At the r²SCAN+rVV10 level, the band of the Si-O stretch of O bonded to Si and Zn (mixed with the Zn-O stretch of O bonded to Si and Zn; one mode per cell) at the reacting site before the step Zn-O-H* + Hf(NMe2)4 → Zn-O-Hf(NMe2)3* + HNMe2 (earlier: ZnMe2 binds at O-H and loses Me as CH4, then H2O replaces the grafted group's Me with OH, releasing CH4) on α-cristobalite SiO2(101) surface with 4.9 single silanol groups per nm² (cell area 1.6 nm²) shows a mean length of the bonds involved in the stretch of 1.587 Å, a Cartesian force constant of the bonded pair projected onto the bond axis of 32.7 eV/Å² and a relative contribution of the named vibration to the band of 78 %.